Calculated properties

formula	symmetry	system	theory	remark	result
(100) tetragonal CaCo₂P₂ surface	#129	15.4 Å film	DFT-HSE06	-	density of states within about 0.2 eV of the Fermi energy 0.309 states/eV per atom
Cd2SnO4	Pbam	Ni substituting for Sn, 1 in 4	DFT-HSE06	-	ΔE_sub 3.6 eV
MoO3-II	P21/m	P substituting for Mo, 1 in 8	DFT (LDA)	doubtful: it includes the strain energy of another functional's geometry	ΔE_sub 3.5 eV
(112̄0) hexagonal BiPTi₂ surface	#194	9.1 Å film	PET-MAD-S 1.6 (machine-learned potential)	-	γ_surf 1.5 J/m2